Calculated properties

crystal  space group  method  result
monoclinic Bi₂Si₂O₇  C2/m  r²SCAN  bismuth electric field gradient (Vzz) 15.2 ×10²¹ V/m²; asymmetry parameter of the electric field gradient at Bi 0.55; absolute value of the nuclear quadrupole coupling constant of bismuth 155 MHz; highest nuclear quadrupole resonance frequency of bismuth 25.1 MHz; silicon electric field gradient (Vzz) 1.77 ×10²¹ V/m²; asymmetry parameter of the electric field gradient at Si 0.76
tetragonal Ca₂Rh₅AgB₂ (calcium rhodium silver boride)  P4/mbm  r²SCAN  boron electric field gradient (Vzz) 0.45 ×10²¹ V/m²; asymmetry parameter of the electric field gradient at B 0.06; absolute value of the nuclear quadrupole coupling constant of boron 0.444 MHz; highest nuclear quadrupole resonance frequency of boron 0.222 MHz
trigonal CsGaVF₆ (cesium gallium vanadium fluoride)  P312  r2SCAN+U  cesium electric field gradient (Vzz) -12.5 ×10²¹ V/m²; asymmetry parameter of the electric field gradient at Cs 0.00; absolute value of the nuclear quadrupole coupling constant of cesium 1.03 MHz; highest nuclear quadrupole resonance frequency of cesium 0.222 MHz; gallium electric field gradient (Vzz) 1.00 ×10²¹ V/m²; asymmetry parameter of the electric field gradient at Ga 0.00
C18H18N8NiO2  P-1  r2SCAN+rVV10  nickel electric field gradient (Vzz) -3.86 ×10²¹ V/m²; asymmetry parameter of the electric field gradient at Ni 0.93; absolute value of the nuclear quadrupole coupling constant of nickel 15.1 MHz; highest nuclear quadrupole resonance frequency of nickel 8.58 MHz; oxygen electric field gradient (Vzz) -16.2 ×10²¹ V/m²; asymmetry parameter of the electric field gradient at O 0.81